Calculations on a substitutional Al impurity at the C site in 4H-SiC (on the 2b site with 4 Si neighbours at a mean 1.88 Å) with DFT (r2SCAN) (remark: this charge state isn't settled) yield a nearest-neighbour distance dNN of Al (neighbour: C), charge +5 of 1.98 Å, a magnitude of the Al displacement from its lattice site for defect charge +5 of 1.59 Å, a nearest-neighbour distance dNN of Al (neighbour: C), charge +4 of 2.01 Å, a magnitude of the Al displacement from its lattice site for defect charge +4 of 1.53 Å, a nearest-neighbour distance dNN of Al (neighbour: C), charge +3 of 2.06 Å and a magnitude of the Al displacement from its lattice site for defect charge +3 of 1.44 Å. Calculations on niobium solute at the Σ9 (221)[1-10] coincidence-site-lattice symmetric tilt boundary in bcc molybdenum (one solute atom per 0.89 nm²) with DFT (r2SCAN) (remark: this method missed its lab check) yield an E_seg,min (from a bulk Mo substitutional site, negative if bound) of -0.50 eV. With DFT (PBEsol), we obtain for N interstitial in a TiN(001)/amorphous Al2O3/TiN(001) stack (1.7 Å from the electrode's outer plane at interface 1, 8.6×10¹³ per cm²) (remark: one site in one model; includes a wider rearrangement of the stack; another form of the defect shifts it differently; only its sign was checked against measurements) an electron Schottky barrier shift (positive if the effective work function rises) of 0.46 eV. Calculations on the gas-phase reaction HfCpCl3 + SiH3OSiOSiH3 → Hf(SiCl(OSiH3)2)CpCl2 (second reactant: a molecular model of a twofold Si, which is a silylene; surface modeled: silica) with PBE0-D3(BJ)//ωB97X-D3(BJ) (remark: not checked against measurements; another of the model's groups binds in the highest saddle, which may lie too low) yield a singlet TS enthalpy at 298 K with respect to the isolated reactants (step 1 of 2) of -36.9 kJ mol⁻¹. Calculations on an ordered monolayer of the carboxylic acid C13H26O2 (R-COOH → RCOO* + H*, R = dodecyl, H* on a surface anion) on clean α-Al2O3(0001) surface with r2SCAN+rVV10 on rev-vdW-DF2 geometries (remark: this kind of calculation missed its lab check) yield a surface density that minimises the energy per adsorbed molecule (2.56, 3.41 and 5.11 compared) of 3.41 molecules/nm². Calculations on a Zn atom (neighbours O at 1.85, 1.88 and 1.95 Å; nearest metal Zn at 2.90 Å; 2.43 Å from the defect) at an O vacancy (charge +2; the missing O was bonded to 2 In and 2 Zn; nearest metals In at 2.2 Å, Zn at 2.3 Å, Zn at 2.4 Å, In at 2.6 Å and Zn at 3.4 Å) in amorphous In-Zn mixed oxide with a molar In-to-Zn ratio of 1:2 with DFT (r2SCAN) (remark: such values missed their lab check; a learned potential made the glass; includes a lasting rearrangement of the glass) yield a ⁶⁷Zn C_Q of 53.5 MHz and an asymmetry parameter η of the electric field gradient tensor of 0.45. Calculations on MgCp2 adsorbed on dried amorphous SiO2, with strained, exposed Si and 1.4 free OH per nm² (coverage 0.69 per nm², intact) with HSE06-D3//r2SCAN+rVV10 (remark: the same calculation in r2SCAN+rVV10 missed its lab check; partly dissociated, with a bond stretched by over 18%; one small patch, and a learned potential made the glass; the surface is metastable, as it has a lower form; at best metastable, as a reacted form is lower in r2SCAN+rVV10) yield an adsorption energy, negative when adsorption is favourable of -1.19 eV. Calculations on a Ga atom (with a share of the trapped electrons; neighbours O at 1.86, 1.93 and 1.96 Å; nearest metal In at 2.70 Å; 1.8 Å from the defect) at an O vacancy (charge 0; the missing O was bonded to 3 In and 1 Ga; nearest metals Ga at 1.8 Å, In at 2.0 Å, In at 2.4 Å, In at 2.5 Å and Ga at 3.5 Å) in non-crystalline In–Ga–Zn oxide with [In]:[Ga]:[Zn] = 2:1:2 with DFT (r2SCAN) (remark: not checked against measurements; a learned potential made the glass; with the core hole its sign may differ) yield a Ga 1s BE shift (initial state only) vs. mean Ga BE of the defect-free film of 0.48 eV and an initial-state chemical shift of the Ga 1s XPS binding energy from the same atom's defect-free value of 0.36 eV. Calculations on a Zn atom (bonded to 5 O; 2.60 Å from the defect) at interstitial H (charge +1; as a hydroxyl; nearest metals In at 2.4 Å, Zn at 2.5 Å, Zn at 2.6 Å, In at 2.6 Å and Ga at 2.7 Å) in InGaZnO4 (amorphous) with HSE06 on r2SCAN geometries (remark: such values missed their lab check; a learned potential made the glass) yield a ⁶⁷Zn C_Q of 27.5 MHz. With r2SCAN+rVV10, we obtain for Hf(OiPr)4 adsorbed on Ru(0001), with a full layer of H in fcc hollows (coverage 0.63 per nm², intact) (remark: not checked against measurements; counts from the monomer, though the vapour can be largely dimers) an adsorption energy, negative when adsorption is favourable of -1.26 eV. With HSE06 (partly with r2SCAN force constants) + T-matrix and Boltzmann transport, we obtain for a substitutional As impurity at the Zn site in ZnO (charge +1, no free-carrier scattering, 1e20 defects/cm³, averaged over directions) (remark: the same calculation in r2SCAN missed its lab check on dopants that give free carriers; the defect's scattering is probably a little low) a LTC at room temperature with the defect modelled solely by changes in interatomic force constants of 26.2 W/(m K). Calculations on the Ti-substituted (112)[1-10] STGB (Mo site) of C11b MoSi2 (2.44 solute atoms per nm²) with LAK + Landauer transport (remark: the same calculation in r2SCAN missed its lab check on pure metals' clean boundaries; may not be converged; sensitive to the cell, as the crystal has few channels) yield a change in specific resistance relative to the clean grain boundary of 13.5 fΩ m², a specific resistance of 29.9 fΩ m², a mean electron reflectivity of 77.7 % and a G/A (Landauer) of 0.02598 ×10¹⁵ S/m². Calculations on the reaction HCl(g) → Cl(surface) + 1/2 H2(g) on clean Ag(111) surface after uptake of 3.5 Cl atoms/nm² (0.86 nm² cell) with r2SCAN+rVV10 (remark: this method missed its lab check) yield an integral reaction energy at this coverage, averaged from zero coverage of -1.07 eV. Calculations on gaseous Ta(allyl)Cl4 (name: (allyl)tetrachlorotantalum) with binary-encounter-Bethe (BEB) theory on Hartree-Fock orbitals with an ωB97M-V threshold (remark: not checked against measurements; Hartree-Fock's electronic state may differ from DFT's) yield a total EI cross section (10 eV) of 0.0886 Å², a total EI cross section (12 eV) of 0.415 Å², a total EI cross section (15 eV) of 2.43 Å², a total EI cross section (20 eV) of 7.80 Å², a total EI cross section (30 eV) of 15.2 Å² and a total EI cross section (50 eV) of 21.3 Å². With ωB97M-V//ωB97X-D3(BJ), we obtain for the gas-phase dissociative ionization e⁻ + BCl2(NEt2) → BCl(NEt2) + Cl⁺ + 2 e⁻ (remark: not checked against measurements) a thermochemical threshold Eth(0 K) of 18.27 eV. Calculations on O trapped at a vacancy of Ru in RuAl in Pm-3m (O next to 2 Al and 3 Ru) with r2SCAN+rVV10 on rescaled r2SCAN geometries (remark: not checked against measurements) yield an Eb of interstitial O to the vacancy (no ZPE, Eb > 0 for attraction) of 0.97 eV and an O–vacancy binding energy (relative to interstitial O, positive for attraction, with r2SCAN ZPE correction) of 0.97 eV. With LAK on r2SCAN geometries, we obtain for an O atom (bonded to 4 Zn; 2.38 Å from the defect) at an O vacancy holding two H (charge 0; as two H on metals; the missing O was bonded to 1 In, 1 Ga and 2 Zn; nearest metals Zn at 1.7 Å, Ga at 1.9 Å, Zn at 2.3 Å, In at 2.4 Å and Zn at 3.5 Å) in non-crystalline In–Ga–Zn oxide with [In]:[Ga]:[Zn] = 1:3:2 (remark: such values missed their lab check; a learned potential made the glass) a ¹⁷O NMR quadrupolar coupling parameter C_Q of 2.63 MHz. With hybrid DFT (HSE06), we obtain for a substitutional As impurity at the O site in monoclinic HfO2 in No. 14 (on the O site with 3 Hf neighbours at a mean 2.08 Å, net spin 1 μB at charge 0 and 0 μB at charge -1) (remark: one charge is never the lowest (negative U); the host also self-traps holes; from an extrapolated curve; such barriers missed their lab check, and real ones can be far lower) a classical barrier for hole capture at charge state -1 (configuration-coordinate diagram) of 2.08 eV. With r2SCAN+rVV10, we obtain for rock salt GaN with Ca on 8.33% of the cation sites and Ti on 8.33% of the cation sites (stress-free, one quasi-random Ga40Ca4Ti4N48 cell) an effective coordination of N atoms of 5.6 and an average length of bonds to N of 2.118 Å. With r2SCAN ΔSCF on HSE06 geometries, we obtain for the mean line of the regular Si atoms inside the amorphous SiO2 in a stack of SiO2 film on the Si(111) substrate (remark: one small model of the interface; the frozen core made Si's shifts 12% too large in test molecules; includes this model's interface dipole) a Si 2p XPS peak shift towards higher binding energy from the average position inside the elemental silicon of 3.96 eV. With ωB97M-V//ωB97X-D3(BJ), we obtain for the gas-phase ligand exchange CuCl + SiH(CH3)3 → CuH + SiCl(CH3)3 an Eckart transmission coefficient for the highest-energy transition state at 100 °C of 1, an Eckart transmission coefficient for the highest-energy transition state at 200 °C of 1, an Eckart transmission coefficient for the highest-energy transition state at 300 °C of 1 and an Eckart transmission coefficient for the highest-energy transition state at 400 °C of 1. With RPBE//rev-vdW-DF2, we obtain for the reaction Nb(CH3)3Cl2(g) + 3 SiH3CH3(g) → NbSi2(s) + SiCl2(g) + 3/2 H2(g) + 6 CH4(g) (remark: this method missed its lab check, putting depositions too far uphill) a ΔE_elec of reaction of -4.10 eV, a ΔG at 200 °C with each gas at 1 bar of -6.01 eV, a ΔG at 300 °C with each gas at 1 bar of -6.45 eV and a ΔG at 400 °C with each gas at 1 bar of -6.88 eV. With ωB97X-D3(BJ), we obtain for the gas-phase ligand exchange Mo(CH2CHCH2)Cp(CO)2 + AlH3 → MoH(CH2CHCH2)(CO)2 + AlH2Cp a length of the reacting Mo–C bond in the first reactant of 2.29 Å, a MBO(Mo–C) for the reacting bond in the first reactant of 1.94, a Hirshfeld stockholder charge of the first reactant's molybdenum atom of 0.38 e, a length of the aluminum–hydrogen bond that reacts in the second reactant of 1.59 Å, a Mayer bond order in reactant 2 of the Al–H bond involved in the reaction of 0.95 and a q_Hirshfeld(Al) in reactant 2 of 0.49 e. With DFT (r2SCAN), we obtain for an In atom (bonded to 6 O; 2.97 Å from the defect) at an O vacancy holding one H (charge -1; as H on metal; the missing O was bonded to 2 In, 1 Ga and 1 Zn; nearest metals Ga at 2.0 Å, In at 2.2 Å, In at 2.2 Å, Zn at 2.3 Å and In at 3.4 Å) in non-crystalline In–Ga–Zn oxide with [In]:[Ga]:[Zn] = 5:1:3 (remark: such values missed their lab check, which had only other elements; a learned potential made the glass; it may ionize in a larger cell; metals trap two of the electrons, and in HSE06 such forms are almost never as stable as charge +1) a quadrupole coupling constant C_Q of ¹¹⁵In of 128 MHz and an asymmetry parameter η of the electric field gradient tensor of 0.52. Calculations on an isolated N⁰–Hf⁰ atom pair (lowest electronic state found, relative to the separate atoms) with scalar-relativistic MP2 (remark: not checked against measurements; lacks spin-orbit coupling, which matters here) yield an interatomic potential at 1.5 Å of -4.941 eV. Calculations on the aqueous cleavage of the Si-Si bond of SiH(OSiH3)2-SiH3 (a cluster model of silicon's native oxide) by F⁻ (3 further explicit waters, etchant at 1 mol/L, associative path) with r2SCAN-D4/SMD//B3LYP-D4 (remark: this method missed its lab check; no saddle was found, so a constrained structure stands in for it) yield a Gibbs free energy ΔG at 25 °C of the second transition state, in which the Si–Si bond breaks, referenced to infinitely separated reactants of 55.6 kJ mol⁻¹. With scalar-relativistic r2SCAN, we obtain for an isolated V⁰–Zn⁰ atom pair (lowest electronic state found, relative to the separate atoms) (remark: not checked against measurements; r2SCAN's free V atom has a configuration that isn't the lowest in CCSD(T)) an interatomic potential at 1.5 Å of 10.36 eV, an interatomic potential at 1.6 Å of 6.916 eV, an interatomic potential at 1.8 Å of 2.970 eV, an interatomic potential at 2 Å of 0.940 eV, an interatomic potential at 2.2 Å of -0.035 eV and an interatomic potential at 2.4 Å of -0.430 eV. With r2SCAN+rVV10, we obtain for wurtzite AlN co-doped with Mg (8.33% of cation sites) and Hf (8.33% of cation sites) ((0001) film at -2% biaxial strain, one quasi-random Al40Mg4Hf4N48 cell) (remark: this method missed its lab check) an electronic dielectric constant in the basal plane of 4.46 and an ε∞ parallel to c of 4.74. With r2SCAN + transition-state theory with a kT/h prefactor, we obtain for an O-vacancy center near the dielectric/semiconductor interface of HfO2/SiO2/s-Si0.75Ge0.25(001) (strained to Si) (1.2 Å into the amorphous SiO2 from interface 1, the upper (001) face of Si0.75Ge0.25 against SiO2, total charge 0, reaction: Si-Si + H2 → Si-H + H-Si) (remark: one path at one site in one model; not checked against measurements) a log₁₀ of the forward reaction rate (s⁻¹) including zero-point energy at 125 °C of -12.8, a log₁₀ of the forward reaction rate (s⁻¹) including zero-point energy at 400 °C of -2.1, a base-10 logarithm of the reverse rate constant (s⁻¹) including zero-point energy at 125 °C of -25.7 and a base-10 logarithm of the reverse rate constant (s⁻¹) including zero-point energy at 400 °C of -9.7. With DFT (r2SCAN), we obtain for an O atom (bonded to 2 In and 2 Zn at 1.94 to 2.07 Å) in amorphous In-Ga-Zn oxide (In:Ga:Zn = 1:1:2) (defect-free, quenched sample 4) (remark: such values missed their lab check; a learned potential made the glass) a ¹⁷O NMR quadrupolar coupling parameter C_Q of -1.50 MHz and an asymmetry parameter η of the electric field gradient tensor of 0.73. Calculations on In on C's site in C in Fd-3m (in the growth that favours it most, with chemical potentials relative to the elements of 0 eV for In and 0.12 eV for C) with r2SCAN with HSE06 band edges (remark: not converged with the cell's size; not checked against measurements) yield a defect formation energy of the +1 charge state for EF at the valence band edge of 14.38 eV, a defect formation energy of the 0 charge state for EF at the valence band edge of 15.35 eV, a defect formation energy of the -1 charge state for EF at the valence band edge of 17.19 eV and a formation energy with the Fermi level at midgap of 14.54 eV. Calculations on the reaction BFI2(g) → BI2(g) + F(g) with CCSD(T)//ωB97X-D3(BJ) (remark: not checked against measurements) yield a dissociation energy at 0 K of 6.85 eV.